Simulation summary

A Zn atom (with a share of the trapped electrons; neighbours O at 1.94 and 2.00 Å; nearest metal Zn at 2.43 Å; 2.22 Å from the defect) at an O vacancy holding one H (charge -1; as H on metal; the missing O was bonded to 4 Zn; nearest metals Zn at 1.7 Å, Zn at 2.1 Å, Zn at 2.2 Å, Zn at 2.7 Å and Ga at 3.1 Å) in gallium zinc oxide (amorphous, 1 Ga per 5 Zn) was studied in HSE06 ΔSCF on r²SCAN geometries (remark: not checked against measurements; a learned potential made the glass; it may ionize in a larger cell; metals trap two of the electrons, and in HSE06 such forms are almost never as stable as charge +1; without the cell's charged background, about 0.2 eV higher per unit of positive charge), where its ΔBE(Zn 2p) relative to the Zn mean in the defect-free film equals -0.70 eV.
Within rev-vdW-DF2//r²SCAN+rVV10, the reaction MoO2Cl2 → MoO2Cl* + Cl* at a full inhibitor layer of butanethiol (bound by BuSH + OH* → C4H9S* + H2O; 5.2 per nm²) on amorphous InGaZnO$_4$ with 6.9 OH/nm² (1.16 nm² surface unit cell) (remark: not checked against measurements; an unconfirmed saddle; one patch of a glass that a learned potential made; the slab has a lower form) is found to have a ΔE‡ relative to the separated reactants of 0.44 eV and a reaction barrier from the adsorbed state of 0.80 eV.
the gas-phase ion-pair formation e⁻ + SiH2I → SiHI⁺ + H⁻ + e⁻ was studied in PBE0-D3(BJ)//ωB97X-D3(BJ) (remark: not checked against measurements), where its minimum energy thermochemically required for the reaction at 0 K equals 10.62 eV.
An O atom (neighbours Ga at 1.81 Å (which has 4 O), Ga at 1.82 Å (3 O), Zn at 2.00 Å (5 O); 3.13 Å from the defect) at an O vacancy (charge +1; the missing O was bonded to 2 Ga and 1 Zn; nearest metals Ga at 1.9 Å, Zn at 2.2 Å, Ga at 2.9 Å, Ga at 3.0 Å and Ga at 3.6 Å) in gallium zinc oxide (amorphous, 1 Ga per 1 Zn) was studied in LAK on r²SCAN geometries (remark: not checked against measurements; a learned potential made the glass; this form is never the stable one in HSE06), where its contact hyperfine parameter for O-17 equals -40.6 MHz, its principal value of A(¹⁷O) with the smallest magnitude equals -23.6 MHz, its intermediate-magnitude principal value of the ¹⁷O hyperfine tensor equals -23.9 MHz and its ¹⁷O HFC tensor principal value of greatest magnitude equals -74.2 MHz.